- monoclinic hafnium(IV) oxide (P2₁/c, No. 14), In_Hf, lowest-energy structure taken separately for each charge: HSE06 (remark: not checked against measurements) E_f(strained) − E_f(unstrained) for q = -1 at E_F = E_VBM, hydrostatic ΔV/V_0 = -1.5% 76 meV, E_f(strained) − E_f(unstrained) for q = -1 at E_F = E_VBM, hydrostatic ΔV/V_0 = +1.5% -64 meV, formation energy at -2% (001) biaxial strain relative to the unstrained crystal, charge state -1, Fermi level at the valence band maximum 172 meV, formation energy at +2% (001) biaxial strain relative to the unstrained crystal, charge state -1, Fermi level at the valence band maximum -142 meV, ΔE^f (q = -1, E_F = E_v, σ ∥ [100], ε = -1%) 54 meV, ΔE^f (q = -1, E_F = E_v, σ ∥ [100], ε = +1%) -55 meV